Formula, Space group, Case, Theory, Remark, Binding energy to the dislocation (positive = attractive) at a Fermi level 0.97 eV above the VBM [eV], Binding energy to the dislocation (positive = attractive) at a Fermi level 1.89 eV above the VBM [eV]
SiC, P6_3mc, "B_Si at an a-type edge threading dislocation, 4H, Burgers vector b = 1/3⟨11-20⟩, dislocation line ∥ [0001], (1-100) glide plane, most stable core found, one defect every 10.1 Å along the dislocation", HSE06 on r2SCAN geometries, "the same calculation in r2SCAN missed its lab check in Si; the core shifts or is rebuilt, so it depends on the defects' spacing; may not be converged with the cell's size; a better reconstructed core would probably bind less", 2.78, 2.39